{"formula": "adsorbed HCHO on alpha-quartz SiO₂(0001), 9.7 geminal SiOH/nm²", "case": "coverage 0.70 per nm², reacted: CH3O2 (with OH from the surface, on Si)", "xc": "ωB97M-V//r²SCAN+rVV10", "remark": "the same calculation in r2SCAN+rVV10 missed its lab check; other products may be lower", "energy change on reactive adsorption of the gas-phase molecule (negative if exothermic) [eV]": -0.74}
{"formula": "N₂O on clean Ge(100)-p(2×2) with buckled dimers", "case": "coverage 0.78 per nm², reacted: split into N2 (unbound) and O (on Ge), 1 N-O bond opened", "xc": "ωB97M-V//r²SCAN+rVV10", "remark": "the same calculation in r2SCAN+rVV10 missed its lab check; other products may be lower", "energy change on reactive adsorption of the gas-phase molecule (negative if exothermic) [eV]": -3.72}
{"formula": "C₂H₂ on an a-Al₂O₃ surface with an OH density of 7.2 nm⁻²", "case": "coverage 0.90 per nm², reacted: C2H3O (with OH from the surface, on Al)", "xc": "RPBE-D3//r²SCAN+rVV10", "remark": "not checked against measurements; one small patch, and a learned potential made the glass; the surface is metastable, as it has a lower form; other products may be lower", "energy change on reactive adsorption of the gas-phase molecule (negative if exothermic) [eV]": -0.70}
{"formula": "HCOOH on clean Si(100)-p(2×2) with buckled dimers", "case": "coverage 0.85 per nm², reacted: split into CHO2 (on Si) and H (on Si), 1 O-H bond opened", "xc": "ωB97M-V//r²SCAN+rVV10", "remark": "the same calculation in r2SCAN+rVV10 missed its lab check; other products may be lower", "energy change on reactive adsorption of the gas-phase molecule (negative if exothermic) [eV]": -2.82}